DFT results

| formula | symmetry | case | method | remark | result |
|---|---|---|---|---|---|
| Cs2Cu3SnF12 (cesium copper tin fluoride) | R-3m, No. 166 | neutral V_Cu defect, 36 atoms per supercell | rMS-RPBEl | not the ground state; doubtful: the moment doesn't fit the electron count, so bands are partly filled on this k-mesh | net spin moment of the cell 4.248 μB; largest spin moment on one atom 0.929 μB |
| intermetallic Co5Pt3Pd2 | P4/mmm, No. 123 | - | PBEsol | - | elastic constant C13 171.6 GPa; elastic constant C33 323.8 GPa; elastic constant C44 142.0 GPa; largest spin moment on one atom 1.915 μB; Poisson's ratio (Hill average) 0.287 |
| intermetallic Ta7Ni6 | R-3m, No. 166 | Nb_Ta defect (15-fold site), 1 in every 28 substituted | r2SCAN | - | density of states within about 0.4 eV of the Fermi level 0.889 states/eV per atom |
| VPd6Sb (vanadium palladium antimonide) | P4/mmm, No. 123 | neutral C_i defect, 32-atom cell, chemical potentials of the pure elements | HSE06 | doubtful: it includes the strain energy of another functional's geometry | formation energy 2.70 eV |